First-principles data

compound, symmetry, system, theory, result
Hf2Zr2CN3, R-3m, -, LDA, density of states within about 0.2 eV of the Fermi level 0.301 states/eV per atom
Cu3In, Fm-3m, -, HSE06, density of states within about 0.2 eV of the Fermi level 0.223 states/eV per atom; mean Fermi velocity 14.97 10⁵ m/s
Ag2Cu7, Immm, -, optPBE-vdW, density of states within about 0.2 eV of the Fermi level 0.266 states/eV per atom
Ti2Cr, I4/mmm, +3% biaxial strain in the (001) plane, SCAN, "density of states within about 0.2 eV of the Fermi level 1.629 states/eV per atom; mean Fermi velocity 2.426 10⁵ m/s; energy relative to the unstrained cell 18.46 meV/atom; mean in-plane stress, positive in tension 6.180 GPa"
SrAu2Ga2, Fddd, -, GGA-PBEsol, density of states within about 0.2 eV of the Fermi level 0.467 states/eV per atom
Mn3Co4Sn2, P-3m1, -, HSE06, density of states within about 0.2 eV of the Fermi level 0.324 states/eV per atom; spin polarisation near the Fermi level -37.43 %; largest spin moment on one atom 4.158 μB
Fe5Pt4Ni, P4/mmm, -, rev-vdW-DF2, density of states within about 0.2 eV of the Fermi level 0.700 states/eV per atom; spin polarisation near the Fermi level -40.23 %; largest spin moment on one atom 2.793 μB
Ni3AgSn2Sb, Cm, "(100) biaxial strain, ε = +3%", optB86b-vdW, density of states within about 0.2 eV of the Fermi level 0.479 states/eV per atom